First-principles data

| crystal | symmetry | case | functional | result |
|---|---|---|---|---|
| Sr5MgO6 | C2/m | +2% biaxial strain in the (100) plane | LDA | E_strained − E_unstrained 7.781 meV atom⁻¹; average in-plane normal stress (+ tensile, − compressive) 3.980 GPa |
| MgZn3O4 | P-43m | -1.5% uniaxial strain along [001] | MACE-MPA-0 (machine-learned potential) | E_strained − E_unstrained 0.526 meV atom⁻¹; uniaxial stress (tension positive) -0.874 GPa |
| KTaO3 | Pm-3m | +1% uniaxial strain along [110] | r²SCAN | E_strained − E_unstrained 1.099 meV atom⁻¹; uniaxial stress (tension positive) 3.006 GPa |
| ScInAl₂N₄ | R3̄m | -3.6% biaxial strain parallel to (0001), zero out-of-plane strain | r²SCAN | E_strained − E_unstrained 53.99 meV atom⁻¹; average in-plane normal stress (+ tensile, − compressive) -25.36 GPa |